Simulation summary

| Crystal | Space group | System | Theory | Electronic density of states near the Fermi level (within about 0.2 eV) [states/eV per atom] |
|---|---|---|---|---|
| AgAuCuSn | P21/m | (001) surface, 10.4 Å film | PBEsol | 0.361 |